Mg4As2S [P3m1], P3m1 order with 50% unlike pairs by r2SCAN (remark: doubtful: it includes the strain energy of another functional's geometry) => relative energy taking the P6̄m2 atomic ordering with 100% unlike-species pairs as zero 83.21 meV atom⁻¹